r2SCAN+D3(BJ) run on OsHBr₂Cl₄ [C2/m, #12], -2% biaxial strain in the (100) plane finished: total magnetic moment per atom = 0.38 μB per atom
hybrid DFT (HSE06) run on sodium manganese dioxide (NaMnO₂) [P2/c, #13], -1.5% uniaxial strain along [001] finished: total magnetic moment per atom = 0.00 μB per atom